{"formula": "Cd4S3Te", "sg": "P3m1", "xc": "PET-OMAD-S (machine-learned potential)", "mean atomic volume [Å³ per atom]": 26.9}
{"formula": "orthorhombic Ga1 Nb5", "sg": "Cmmm", "xc": "DFT-PBEsol", "lowest zone-center optical phonon frequency (negative if imaginary) [cm⁻¹]": 95.45}
{"formula": "tetragonal Sn2 V5 Zr1", "sg": "P-4m2", "xc": "PET-OMat-S (machine-learned potential)", "polycrystalline shear modulus in the Voigt-Reuss-Hill approximation [GPa]": 38.67, "polycrystalline Young's modulus (Hill) [GPa]": 105.0, "elastic constant C11 [GPa]": 204.1, "elastic constant C12 [GPa]": 65.05, "elastic constant C13 [GPa]": 86.88, "elastic constant C33 [GPa]": 223.8}
{"formula": "rhombohedral In1 O2 V1", "sg": "R-3m", "xc": "MACE-MPA-0 (machine-learned potential)", "remark": "without LO-TO splitting", "maximum zone-center phonon frequency (no LO-TO splitting) [cm⁻¹]": 526}
{"formula": "LaTi2Si2N", "sg": "I4/mmm", "xc": "DFT-PBEsol", "remark": "doubtful: the average over energy may be far from the value at the Fermi level itself, and can even change the other way", "density of states N(E) averaged over approximately E_F ± 0.2 eV [states/eV per atom]": 0.947}
{"formula": "monoclinic Cl4 O1 Os1 Tl1", "sg": "C2/m", "xc": "HISS", "computed bandgap energy [eV]": 0.00}
{"formula": "rhombohedral Au2 In1 Mg4", "sg": "R-3m", "xc": "PET-MAD-S 1.6 (machine-learned potential)", "mean atomic volume [Å³ per atom]": 20.2}
{"formula": "B6P", "sg": "R-3m", "case": "at 15 GPa", "xc": "DFT (LDA)", "effective mass of electrons [mₑ]": 0.37}
{"formula": "tetragonal Cu4 Sn1", "sg": "I4/m", "case": "+0.8% biaxial strain parallel to (001)", "xc": "DFT-HSE06", "density of states N(E) averaged over approximately E_F ± 0.2 eV [states/eV per atom]": 0.181, "strain energy [meV atom⁻¹]": 0.780, "⟨σ_∥⟩ (tension positive) [GPa]": 0.990}
{"formula": "monoclinic ordered Mg0.25Cd0.25Zn0.5S", "sg": "Cm", "case": "+0.8% biaxial strain parallel to (001)", "xc": "DFT-HSE06", "computed bandgap energy [eV]": 3.06}
{"formula": "Ti4IrZn3", "sg": "P4/mmm", "xc": "r2SCAN+SOC", "mean atomic volume [Å³ per atom]": 15.1}
{"formula": "Cd2CuZnO4", "sg": "P-42m", "xc": "HSEsol", "frequency of the highest optical mode at Γ in the computed cell [cm⁻¹]": 592.4, "maximum local spin moment [μ_B]": 0.742}
{"formula": "Mo3S4Se2", "sg": "Cm", "xc": "r2SCAN+rVV10", "⟨d_NN⟩ (Mo site, 6-fold coordination) [Å]": 2.474}
{"formula": "tetragonal Ca3 Cu2 Mg1", "sg": "P4/mmm", "case": "+0.5% biaxial strain parallel to (100)", "xc": "PET-OMat-S (machine-learned potential)", "mean atomic volume [Å³ per atom]": 25.4}
{"formula": "Ti2W2N3", "sg": "I4/mmm", "xc": "PBEsol+DMFT", "maximum long-time d-shell magnetic moment in the paramagnetic phase [μ_B]": 0.074, "largest equal-time local magnetic moment of any d shell [μ_B]": 1.465, "ratio of the quasiparticle effective mass to the band mass": 1.099}
{"formula": "Hf3Pd2Zn", "sg": "P4mm", "xc": "DFT-r2SCAN", "mean atomic volume [Å³ per atom]": 17.9}